Calculations on In3 La2 Ru1 (space group P6$_3$/mmc, hexagonal) with DFT-r2SCAN yield a magnitude of the Ru quadrupole coupling constant of 47.6 MHz, a frequency of the uppermost Ru NQR line of 14.3 MHz, an electric field gradient (EFG) V$_{zz}$ at indium nuclei of -12.8 ×10²¹ V/m², a quadrupole asymmetry parameter for indium of 0.28, a magnitude of the In quadrupole coupling constant of 240 MHz and a frequency of the uppermost In NQR line of 39.7 MHz. Calculations on Al5 Ir1 Mg1 (space group P4/mmm, tetragonal) with DFT-r2SCAN yield an unscreened intraband plasma energy of 4.89 eV, a minimum Drude plasma frequency over polarization directions of 4.81 eV, a lowest bulk plasmon energy of 16.71 eV, a quasi-static Q$_{LSPR}$ (−ε$_1$/ε$_2$) at 633 nm of 0.21, a solar absorptance of an opaque sample of 34 % and a visible light transmittance of a 10 nm film of 13 %. Calculations on orthorhombic Li$_2$Te$_2$O$_5$ with DFT-r2SCAN yield an average Bader volume of Li of 3.1 Å³, an average Bader volume of Te of 19.7 Å³ and an average Bader volume of O of 16.8 Å³. Calculations on In2 Pt5 Rh1 (space group Pbam, orthorhombic) with DFT-r2SCAN yield a ΔE$_f$ of -0.39 eV atom⁻¹. Calculations on Au6 Ba1 Zn12 (space group R$\bar{3}$m, rhombohedral) with DFT-r2SCAN yield a spectral extent of optical hyperbolicity of 0.00 eV and an average interband ε₂ between 800 and 2500 nm of 47. With DFT-r2SCAN, we obtain for Cu1 La1 S2 Se1 Sn1 (space group Cmcm, orthorhombic) a theoretical direct band gap with SOC of 1.69 eV. Calculations on Cl6 Rh1 Tl1 V1 (space group P312, trigonal) with r2SCAN+U+rVV10 yield a Rh–Cl nearest-neighbor distance of 2.36 Å, a V–Cl nearest-neighbor distance of 2.47 Å and a Tl–Cl nearest-neighbor distance of 3.13 Å. With r2SCAN+U, we obtain for Cr3 F9 K1 (space group Amm2, orthorhombic) an electric field gradient (EFG) V$_{zz}$ at potassium nuclei of 0.50 ×10²¹ V/m², a quadrupole asymmetry parameter for potassium of 0.31, a magnitude of the K quadrupole coupling constant of 0.724 MHz and a frequency of the uppermost K NQR line of 0.367 MHz. Calculations on P1 Pd5 Zn2 (space group Pbam, orthorhombic) with DFT-r2SCAN yield a number of electrons in occupied 4d states per Pd atom of 9.4, a normalized first moment of the occupied Pd 4d projected density of states about E$_F$ of -3.40 eV, a number of electrons in occupied 3d states per Zn atom of 10, a normalized first moment of the occupied Zn 3d projected density of states about E$_F$ of -7.47 eV, a number of electrons in occupied 3p states per P atom of 3.5 and a normalized first moment of the occupied P 3p projected density of states about E$_F$ of -5.29 eV. With DFT-r2SCAN, we obtain for Ba1 F8 Y2 (space group P4/mmm, tetragonal) a shear modulus of elasticity of 36.9 GPa, a Young's modulus of 94.0 GPa, a transverse contraction ratio of 0.27, a crystal density of 4.23 g cm⁻³, a bulk modulus of 68.3 GPa and a universal anisotropy index (5G_V/G$_R$ + K$_V$/K$_R$ − 6) of 0.38. In the lab, Ba1 F8 Y2 (monoclinic, C2/m) shows a density of 4.97 g/cm³ (single crystal). Calculations on N3 Nb1 Sr3 (space group P6$_3$/m, hexagonal) with DFT-r2SCAN yield an E(VB) − E(VB−1) of 0.00 eV. With DFT-r2SCAN, we obtain for Hf2Ta2C3 (space group C2/m) an unscreened intraband plasma energy of 3.59 eV, a minimum Drude plasma frequency over polarization directions of 2.81 eV, a lowest bulk plasmon energy of 21.87 eV, a solar absorptance of an opaque sample of 46 %, a visible light transmittance of a 10 nm film of 28 % and a spectral extent of optical hyperbolicity of 0.00 eV. Calculations on O7 P2 Ta1 (space group P2$_1$, monoclinic) with DFT-r2SCAN yield a depth of the opposite-spin VBM below the overall VBM of 4.39 eV and an opposite-spin conduction band edge above the CBM of 0.43 eV. With DFT-r2SCAN, we obtain for Eu2 O1 Sc2 Sn2 (space group I4/mmm, tetragonal) an interband part of Im ε(ω) at a photon energy of 0.5 eV of 31, an interband part of Im ε(ω) at a photon energy of 0.75 eV of 19, an interband part of Im ε(ω) at a photon energy of 1 eV of 15, an interband part of Im ε(ω) at a photon energy of 1.25 eV of 15, an interband part of Im ε(ω) at a photon energy of 1.5 eV of 14 and an interband part of Im ε(ω) at a photon energy of 2 eV of 12. Calculations on Ga2 La8 Ni1 (space group C2/m, monoclinic) with DFT-r2SCAN yield a Re(ε) at 633 nm of -7.5 and an ε″(633 nm) of 27. With r2SCAN+rVV10, we obtain for Cl6 Rb2 Th1 (space group P2$_1$/c, monoclinic) a magnitude of the Th quadrupole coupling constant of 442 MHz and a frequency of the uppermost Th NQR line of 122 MHz. With r2SCAN+rVV10, we obtain for Fr1 H2 I1 (space group Pmmn, orthorhombic) a density-of-states mass of conduction electrons of 1.5 m_0, a N$_c$ at 300 K of 4.8e+19 per cm³, a spacing of the two lowest CBs of 0.09 eV, a hole mass of 2.1 m_0, a valence-band density-of-states effective mass of 5.6 m_0 and a N$_V$ (300 K) of 3.3e+20 per cm³. Calculations on K3 O3 Ru1 (space group Cmcm, orthorhombic) with DFT-r2SCAN yield an average Bader volume of K of 20.3 Å³, an average Bader volume of Ru of 23.9 Å³ and an average Bader volume of O of 17.8 Å³. Calculations on C3 Mo1 Sc2 W1 (space group Cm, monoclinic) with DFT-r2SCAN yield an average net Bader charge per Sc atom of 1.68 e, an average net Bader charge per W atom of 1.02 e, an average net Bader charge per Mo atom of 0.91 e and an average net Bader charge per C atom of -1.76 e. With DFT-r2SCAN, we obtain for Na1 Sr2 (space group I4/mmm, tetragonal) an average net Bader charge per Na atom of 0.28 e and an average net Bader charge per Sr atom of -0.14 e. With r2SCAN+U, we obtain for F7 Tl3 V2 (space group I4/mmm, tetragonal) an energy above the convex hull of 18 meV atom⁻¹, a crystal density of 7.26 g cm⁻³ and a formation energy with SOC of -2.436 eV atom⁻¹. Calculations on Br4 Na1 Rb1 Zn1 (space group P2$_1$/m, monoclinic) with r2SCAN+rVV10 yield a theoretical VBM–CBM gap of 4.23 eV. Calculations on C$_7$H$_{13}$FeNO$_9$ (space group P$\bar{1}$, triclinic) with DFT-HSE06 yield a magnitude of the largest Fe magnetic moment within atomic spheres of 3.52 μ_B. With r2SCAN shifted to the HSE06 gap, we obtain for O5 Ta2 (space group C2, monoclinic) an E$_{onset}$ (direct absorption, α = 1/μm) of 4.43 eV, a theoretical absorption onset relative to the band gap of 0.53 eV, an E$_{onset}$ (direct absorption, α = 10/μm) of 4.52 eV, a direct absorption coefficient at 589 nm of 0.00 per μm and a η$_{max}$ of an ideal 0.5 μm thick solar cell (direct transitions only) of 0.0 %.